Computed values

At the HSE level, Fe2Co5NiPd4 [Cm, #8] (remark: doubtful: it includes the strain energy of another functional's geometry) shows an alloy formation enthalpy from the C2/m parent compounds Fe2Co5Ni5 and Fe2Co5Pd5 of 11.05 meV/atom.
At the HISS level, a neutral Ru-on-Y antisite (8-fold site) in Y3Ru2Ni [P4/mmm] (24-atom cell) shows an electronic density of states near the Fermi level (within about 0.4 eV) of 0.414 states/eV per atom, a near-E_F spin polarization of -13.26 %, a total spin moment per cell of 4.596 μ_B and a largest on-site spin moment of 2.085 μ_B.
According to r2SCAN+D3(BJ)-ATM, Sb substituting for Ta in MgTa2O6 [P42/mnm] (1 in 8) has a substitutional energy of 5.33 eV.
According to HSEsol, a film, in (001) orientation, of ScSe2 (about 10 Å thick, with Te for the outermost Se) has a computed E_g^dir of 1.280 eV.
At the LDA level, a (110)-oriented surface of Lu2Zr2O7 [C2/m, #12] (10.9 Å film) shows a computed E_g^dir of 3.349 eV.
At the r2SCAN+rVV10 level, a neutral Cu monovacancy (V_Cu) in Y2Ni4CuP3 [P-4m2, #115] (40-atom cell, from the pure elements) (remark: doubtful: it includes the strain energy of another functional's geometry) shows a formation energy E_f of -0.42 eV.
According to r2SCAN+D3(BJ), a (010)-oriented surface of TiNb2Mo3 [Amm2, #38] (4.6 Å film) has a work function of 4.48 eV.
According to LDA, a neutral P vacancy (next to 2 Al and 2 In) in In2Al3P2As3 [Cm] (30-atom cell) (remark: doubtful) has a total spin moment per cell of 0.000 μ_B and a largest on-site spin moment of 0.000 μ_B.
At the r2SCAN+D3(BJ)-ATM+SOC level, a P substitutional on C (P_C) in Ta4GaAlC2 [P-6m2, #187] (1 in 8) shows an electronic density of states near the Fermi level (within about 0.4 eV) of 0.358 states/eV per atom.
According to HSE, a (11-20)-oriented surface of FrK2H3 [P-3m1, #164] (6.2 Å film) has a computed E_g^dir of 2.998 eV.
According to HSE, BaTiAs2O8 [P-3, #147] has a computed width of the largest electronic gap close to E_F of 4.612 eV and a computed energy gap between occupied and unoccupied states of 4.612 eV.
At the r2SCAN+D3(BJ)-ATM level, V substituting for Ca in titanite-type CaGe2O5 [C2/c] (1 in 4) shows a substitutional energy of 3.58 eV.
At the GGA-PBEsol level, neutral antisite Mo on the In sublattice (Mo_In) in Mo3InS3 [P63/m, #176] (28-atom cell) shows a total spin moment per cell of 5 μ_B and a largest on-site spin moment of 2.503 μ_B.
According to HLE17, SrHN [I4mm, #107] has a conduction-band effective mass of 0.38 mₑ.
At the PET-OMat-S (machine-learned potential) level, SrIn [C2/m, #12] shows a volume of 37.2 A^3/atom.
According to r²SCAN, neutral antisite Ga on the In sublattice (Ga_In) in InGa3P2As2 [P3m1, #156] (32-atom cell) has an average outward breathing displacement of the defect's nearest neighbours of -0.124 Å and a max. displacement of host atoms of 0.154 Å.
According to PBEsol+DMFT, a Co substitutional on Pt (Co_Pt) (site 3 of 3) in PtS [P42/m, #84] (12.5% Co) has a maximum long-time d-shell magnetic moment in the paramagnetic phase of 1.192 μ_B and a maximum equal-time d-shell moment of 1.531 μ_B.
According to optB88-vdW, Sr2Mg2AgAu3Zn2 [C2, #5] (remark: doubtful: it includes the strain energy of another functional's geometry) has an enthalpy of formation of -0.52 eV per atom.
According to r²SCAN, a Zr substitutional on Y (Zr_Y) in Y2CuSe [R-3m, #166] (1 in 14) has an electronic density of states near the Fermi level (within about 0.4 eV) of 0.665 states/eV per atom.
At the PET-OMat-S (machine-learned potential) level, a neutral Ga monovacancy (V_Ga) in Sc3RhGa2 [P4/mmm, #123] (24-atom cell, from the pure elements) (remark: doubtful: it relaxed to a cell whose proportions differ from the given one's by over 8%) shows a formation energy E_f of 1.46 eV.
At the vdW-DF3-opt1 level, a neutral Sb vacancy in Ti4SbN2S [P-6m2] (32-atom cell, from the pure elements) (remark: doubtful: it includes the strain energy of another functional's geometry) shows a formation energy E_f of 1.55 eV.
According to GGA-PBEsol, a Sb substitutional on P (Sb_P) (site 3 of 3) in Ca2AgCu3P4 [P-4m2, #115] (25% Sb) has a spectral reflectance at 589 nm of 42.99 %, a k (589 nm) of 2.207, an optical constant n at 193 nm of 1.470 and a k (193 nm) of 1.921.
At the r²SCAN level, CaCoPdGe2 [I-4m2, #119] shows an electronic density of states near the Fermi level (within about 0.4 eV) of 0.494 states/eV per atom, a near-E_F spin polarization of -3.52 % and a largest on-site spin moment of 1.302 μ_B.
According to rev-vdW-DF2, a W substitutional on Sc (W_Sc) in L21 ScCu2Ga (1 in 8) has an electronic density of states near the Fermi level (within about 0.4 eV) of 0.309 states/eV per atom.
At the PBEsol+DMFT level, a (100)-oriented surface of Ti2Ag3 [P4/nmm, #129] (6.7 Å film) shows a maximum long-time d-shell magnetic moment in the paramagnetic phase of 1.528 μ_B and a maximum equal-time d-shell moment of 2.122 μ_B.
At the r²SCAN level, Hg substituting for Ga (site 2 of 2) in β-Ga2Se3 [Cc] (1 in 20) shows an a of 6.748 Å, a unit-cell edge length b of 11.86 Å, a c-axis lattice parameter of 6.670 Å, an average distance from the dopant site to its 4 nearest neighbors of 2.657 Å and a change in average atomic volume of 0.631 %.
According to GGA-PBEsol, Gd substituting for Ti in beta-Ti3Au [Pm-3n] (1 in 24) has an a of 5.075 Å, an average distance from the dopant site to its 14 nearest neighbors of 3.020 Å and a change in average atomic volume of 2.215 %.
At the GGA-PBEsol level, a (010)-oriented surface of Cd2Hg3STe4 [Cm, #8] (9.0 Å film) shows an E_vac − E_VBM of 5.17 eV.
According to HSE, Sr4RuO6 [R-3c, #167] has a largest on-site spin moment of 1.577 μ_B.
According to GGA-PBEsol, a neutral Ti monovacancy (V_Ti) (5-fold site) in Ca4Ti4O11 [Pm, #6] (38-atom cell) has an average outward breathing displacement of the defect's nearest neighbours of 0.103 Å and a max. displacement of host atoms of 0.713 Å.
According to HSE, Nb substituting for Ti in Ti2Pt2GaSb [I-42d] (1 in 8) has a computed width of the largest electronic gap close to E_F of 1.324 eV and a computed energy gap between occupied and unoccupied states of 0.000 eV.
According to LDA, a (001) film of Co2PtNi2 (about 8 Å thick ({110} on the underlying tetragonal axes), with Pd for the outermost Co) has an electronic density of states near the Fermi level (within about 0.2 eV) of 1.249 states/eV per atom, a near-E_F spin polarization of -46.74 % and a largest on-site spin moment of 1.740 μ_B.